First-principles data

* the reaction Ni(Me-amd)* → Ni* + Me-amd* on Si-terminated NiSi2(111) precovered with 5.2 Cl per nm², 1.15 nm² cell, Me-amd: N,N'-dimethylacetamidinate: RPBE//rev-vdW-DF2 forward barrier E$_a$,fwd, referenced to the adsorbed reactant 1.70 eV, reverse barrier referenced to the products adsorbed separately 1.76 eV
* the reaction Mo(CH2CHCH2)Cp(CO)2* → MoCp(CO)2* + CH2CHCH2* on Mo(110) precovered with 4.6 O per nm², 1.75 nm² cell: RPBE//rev-vdW-DF2 forward barrier E$_a$,fwd, referenced to the adsorbed reactant 0.41 eV
* H$_2$O(a) → OH(a) + H(a) on Ru(0001) precovered with 1.3 hexafluoroacetylacetonato ligands/nm², 1.59 nm² cell, hfac: hexafluoroacetylacetonate: rev-vdW-DF2 (remark: this method missed its lab check on clean surfaces' barriers; the barrier may be too high, as the path starts above the reactants' lowest state) forward barrier E$_a$,fwd, referenced to the adsorbed reactant 1.36 eV, reverse barrier referenced to the products adsorbed separately 1.43 eV
* reaction Al(dmap)(CH3)2* → Al(CH3)2* + dmap* on Al/Ni-terminated NiAl(110) precovered with 2.4 dmap per nm², 1.64 nm² cell, dmap: 1-dimethylamino-2-propoxide: rev-vdW-DF2 (remark: this method missed its lab check on clean surfaces' barriers; the layer has a lower arrangement that the search missed; the layer rearranges into a higher form than its reference, and a lower one may exist) forward barrier E$_a$,fwd, referenced to the adsorbed reactant 1.80 eV, E$_a$,app (from the gas-phase reactant) 1.27 eV